Computed values

LDA run on MgAg3 (space group I4/mmm), Cd substituting for Mg, 1 in 8 finished: N(E) within ~0.4 eV of EF = 0.276 states/eV per atom
r2SCAN+D3(BJ) run on Pt4SSe7 (space group Pm) finished: N(E) within ~0.4 eV of EF = 0.196 states/eV per atom
PBEsol run on Ti2CN (space group R-3m) finished: N(E) within ~0.4 eV of EF = 0.324 states/eV per atom
PBEsol run on Si-II finished: N(E) within ~0.4 eV of EF = 0.389 states/eV per atom
PBEsol run on MoSi2-type CuHf2 (space group No. 139), at a (001) biaxial strain of -1% finished: N(E) within ~0.4 eV of EF = 0.578 states/eV per atom
r2SCAN run on Al2Cr3Ti3C4 (space group No. 156), Nb on the Ti site (site 3 of 3), 16.7% Nb-doped finished: N(E) within ~0.4 eV of EF = 0.412 states/eV per atom, electron spin polarization in an energy window around EF = 28.69 %, net spin magnetization integrated over the cell = 10.88 μ_B, highest spin moment of any atom = 2.251 μ_B
r2SCAN run on C2P2Te, 2D sheet finished: N(E) within ~0.4 eV of EF = 0.197 states/eV per atom
PBE run on Ag7Li (space group No. 225), In on the Ag site (next to 12 Ag), 14.3% In-doped (remark: doubtful) finished: N(E) within ~0.4 eV of EF = 0.230 states/eV per atom
LDA run on ReMoS2Te2 (space group No. 44) finished: N(E) within ~0.4 eV of EF = 0.399 states/eV per atom
PBE run on NiCoSr2O5 (space group No. 123) finished: N(E) within ~0.4 eV of EF = 0.699 states/eV per atom, electron spin polarization in an energy window around EF = -75.71 %, highest spin moment of any atom = 2.276 μ_B
PBEsol run on bcc In, Cd on a lattice site, 1-in-32 replacement (remark: doubtful) finished: N(E) within ~0.4 eV of EF = 0.500 states/eV per atom
PBEsol run on BiAl2Ni12Sb (space group No. 42) finished: N(E) within ~0.4 eV of EF = 0.801 states/eV per atom, ΔE_mix vs. Pmm2 Ni6AlBi and Pmm2 Ni6AlSb = 1.471 meV/atom
PBE run on GeC (space group No. 44) finished: N(E) within ~0.4 eV of EF = 0.284 states/eV per atom
PBEsol run on Ta2W3CN4 (space group P-6m2), O substituting for N (next to 6 W), 25% O finished: N(E) within ~0.4 eV of EF = 0.343 states/eV per atom
LDA run on NbTa2C3 (space group No. 164), neutral interstitial N, 24-atom host supercell finished: N(E) within ~0.4 eV of EF = 0.316 states/eV per atom
vdW-DF-cx run on Al4RhRu3 (space group No. 229), neutral Al-on-Rh antisite defect, 32-atom host supercell (remark: doubtful) finished: N(E) within ~0.4 eV of EF = 0.637 states/eV per atom